First-principles data

Formula; Space group; Method; Remark; Result; experiment
ZnFeLa2C; No. 123; r²SCAN; -; "ε′(633 nm) -1.7; imaginary permittivity ε″ at 633 nm 17"; -
Cs2Zn3I8; Cm; r2SCAN+rVV10; -; ΔE_f -1.0 eV/atom; -
AgSeS; P2/m; r²SCAN; -; "elastic constant C11 101 GPa; elastic constant C12 46.4 GPa; elastic constant C13 60.1 GPa; elastic constant C22 65.7 GPa; elastic constant C23 48.1 GPa; elastic constant C33 67.7 GPa"; -
MnVTi; No. 38; r²SCAN; -; ΔE_f -0.1 eV/atom; -
SnAl6Ga12; No. 166; r²SCAN; -; "CIELAB lightness L* 94; a* 0.00; colour coordinate b* 0.00; C* (CIELAB color) 0.00"; -
H3OF; No. 62; r2SCAN + spin-orbit coupling; -; "spin splitting ΔE_VB 0.00 meV; valence-band spin-splitting constant 0.00 eV Å; CB spin splitting 0.00 meV; conduction-band spin-splitting constant α 0.00 eV Å"; -
Al2CaSiO6; No. 1; r2SCAN shifted to the HSE06 gap; -; "long-wavelength refractive index 1.69; high-frequency dielectric constant 2.85; optical constant n at 589 nm 1.70; Δn (long-wavelength limit) 0.027; birefringence at 589 nm 0.028; Abbe's number 73"; Al2CaSiO6 (clinopyroxene, C2/c): refractive index 1.71 (at 589 nm, least principal value)
CaBa5; No. 65; r²SCAN; -; magnetization M 0.1 μB/atom; -
Tl2PuBrCl4; R-3m; r2SCAN+rVV10; -; "mean Bader effective charge Q_B of Tl 0.72 e; mean Bader effective charge Q_B of Pu 2.06 e; mean Bader effective charge Q_B of Br -0.67 e; mean Bader effective charge Q_B of Cl -0.71 e"; -
Al5Rh2La; No. 71; r²SCAN; -; "lanthanum 5d density of states at the Fermi energy per eV per lanthanum atom 0.53; lanthanum 4f density of states at the Fermi energy per eV per lanthanum atom 0.099; rhodium 4d density of states at the Fermi energy per eV per rhodium atom 0.40; aluminum 3p density of states at the Fermi energy per eV per aluminum atom 0.30"; -
InPt2Sr2; No. 71; r²SCAN; -; "strontium 4d density of states at the Fermi energy per eV per strontium atom 0.35; platinum 5d density of states at the Fermi energy per eV per platinum atom 0.25; indium 5s density of states at the Fermi energy per eV per indium atom 0.050; indium 5p density of states at the Fermi energy per eV per indium atom 0.91"; -
AlCo2Ge2; No. 164; r²SCAN; -; ΔE_f -0.2 eV/atom; -
Sc3Pd2In; P4/mmm; r²SCAN; metallic, and in good metals electrons carry most of the heat; "bulk-to-shear modulus ratio 2.50; compressional wave velocity 4.78 km/s; shear wave velocity 2.44 km/s; mean sound speed 2.74 km/s; characteristic Debye temperature Θ 303 K; minimum phonon thermal conductivity 0.74 W/(m·K)"; -
VPO4·2H2O; No. 14; r2SCAN+U; -; "absolute difference between majority- and minority-spin VBM energies 1.92 eV; opposite-spin CBM relative to the overall CBM 1.30 eV"; -
TaSr2N3; No. 36; r²SCAN; -; "V_zz(Sr) 1.57 ×10²¹ V/m²; Sr quadrupolar asymmetry parameter η_Q 0.73; absolute value of the nuclear quadrupole coupling constant of strontium 11.6 MHz; highest pure quadrupole resonance frequency of strontium 1.84 MHz; V_zz(Ta) 19.3 ×10²¹ V/m²; Ta quadrupolar asymmetry parameter η_Q 0.46"; -
Ga4Co2Fe; No. 139; r²SCAN; -; volume 13 A^3/atom; -
La3P; Pnma; r2SCAN+rVV10; -; worst-axis ρ_0λ 39.7 ×10⁻¹⁶ Ω m²; -
MoSc2CaO6; No. 1; r2SCAN+U; -; maximum local spin magnetic moment μ_spin within a sphere 1.10 μ_B; -
C28H40N4O4; P-1; r2SCAN+rVV10; -; "average Bader volume per C atom 9.0 Å3; average Bader volume per H atom 6.1 Å3; average Bader volume per O atom 17.7 Å3; average Bader volume per N atom 12.9 Å3"; -
CmPtP; P-6m2; r²SCAN; -; "local magnetic moment on Cm 6.88 μ_B; local magnetic moment on P -0.04 μ_B"; -
MnK2Cl6; No. 225; r2SCAN+U; -; ΔE_f -1.6 eV/atom; -
Sn2K2S3; No. 199; r2SCAN + spin-orbit coupling; -; "spin splitting ΔE_VB 4 meV; valence-band spin-splitting constant 0.19 eV Å; CB spin splitting 59 meV; conduction-band spin-splitting constant α 0.71 eV Å"; -
ordered Hf0.5Zr0.5Ge; No. 166; r²SCAN; -; worst-axis ρ_0λ 35.9 ×10⁻¹⁶ Ω m²; -
AlRh4Sc5; No. 123; r²SCAN; -; "mean Bader effective charge Q_B of Sc 1.53 e; mean Bader effective charge Q_B of Rh -1.65 e; mean Bader effective charge Q_B of Al -1.07 e"; -